Calculated properties

a mean-field microkinetic model on r2SCAN+rVV10//rev-vdW-DF2 (worse than guessing on published processes) run on thermal ALD of Ni on Ni(111) from Ni(EtCp)2, then HI, then H2, doses: 10 Pa for 2 s then 100 Pa for 10 s then 100 Pa for 10 s, with 5 s purges (remark: this model missed its lab check; the model has no sink for the precursor's carbon, so any that stays limits growth; no growth of Ni; that may be false, as this functional puts deposition too far uphill) finished: net GPC (Ni, 100 °C) = 0.00 atoms/nm², net GPC (Ni, 200 °C) = 0.00 atoms/nm², net GPC (Ni, 300 °C) = -0.0053 atoms/nm²